Computed values

| Crystal | System | Method | Remark | Zr 3d5/2 binding energy shift relative to the substrate peak [eV] |
|---|---|---|---|---|
| (-111)-oriented monoclinic ZrO2 after surface hydroxylation (4.5 × 10¹⁴ OH/cm² in bridging sites) | surface Zr atom (bonded to 6 O, and to N of the adsorbate; 1.3 Å below the adsorbate-free surface's top heavy atom) beside intact adsorbed SiH(NMe2)3, at a coverage of 0.75/nm² | PBEsol ΔSCF on r2SCAN+rVV10 geometries | its lab check passed, but had no case like this; a bond of the surface opens; less sure for a transition metal in a compound | 0.17 |